compound & space group & system & functional & remark & result & observed \\
\hline
TiSSe & P63mc & - & PBEsol & - & calculated VBM–CBM gap 0.00 eV & - \\
ordered PdTe$_{0.5}$Se$_{1.5}$ & P2$_{1}$, No. 4 & (100) surface plane, film thickness 12.1 Å & r2SCAN & - & calculated direct gap E$_{g}$,dir 0.753 eV & - \\
hcp cadmium & P6$_{3}$/mmc, No. 194 & (0001) surface plane, film thickness 10.6 Å & PW91 & doubtful: it includes the strain energy of another functional's geometry & specific surface energy 0.15 J m-2 & Cd (phase not stated): mean surface energy 0.67 J/m² (573 K) \\
Sn$_{4}$GeC$_{3}$ & P$\bar{4}$3m, No. 215 & - & PBE & - & volume per atom 19.4 A^3/atom & - \\
AlN & F-43m & (110) surface, 9.3 Å film & r2SCAN & - & ionization energy 5.84 eV & AlN (P63mc): ionisation energy 9.5 eV (air-exposed epitaxial film, unchanged after sputter and anneal, synchrotron ARUPS) \\
ordered Ba$_{0.5}$Sr$_{0.5}$TiO$_{3}$ & I4mm, No. 107 & - & PBE & - & calculated largest energy gap near the Fermi level 1.809 eV; calculated energy gap between occupied and unoccupied states 1.809 eV & Ba0.5Sr0.5TiO3 (alloy, Pm-3m): optical gap 3.05 eV (film, spin-coated at 5500 rpm on Si(100), annealed 850 C, reflectance Tauc plot) \\
VOCl (vanadium(III) oxychloride) & Pmmn, No. 59 & - & PBE+U & - & magnetic moment per atom 0.67 μB/atom & - \\
ordered Sr$_{0.5}$Ca$_{0.5}$CO$_{3}$ & Pmc2$_{1}$, No. 26 & neutral $\mathrm{Va_{O}}$ (site 1 of 4), supercell size: 40 atoms & PBE & - & average outward relaxation of the first-neighbor shell around the defect -0.408 angstrom; largest host-atom relaxation distance 0.773 angstrom & - \\
SrZrO$_{2}$ & R3m, No. 160 & - & PBEsol & - & calculated direct gap E$_{g}$,dir 0.661 eV & - \\
LaIrP & I4$_{1}$md, No. 109 & - & PBEsol & - & DOS within ~0.2 eV of E$_{F}$ 0.621 states/eV per atom & - \\
CeS & Fm-3m & (110) surface, 22.1 Å film & r2SCAN & doubtful & DOS within ~0.2 eV of E$_{F}$ 2.211 states/eV per atom & - \\
half-Heusler IrMnSb & F$\bar{4}$3m, No. 216 & neutral $\mathrm{Ir_{Mn}}$, relative to the pure elements, supercell of 24 atoms & RPBE & doubtful: it includes the strain energy of another functional's geometry & formation energy E$_{f}$ 1.15 eV & - \\